Calculations on B1 CZr with SG4 yield a DOS near E$_F$ (about ±0.2 eV) of 0.153 states/eV per atom and an average v$_F$ of 5.636 10⁵ m/s.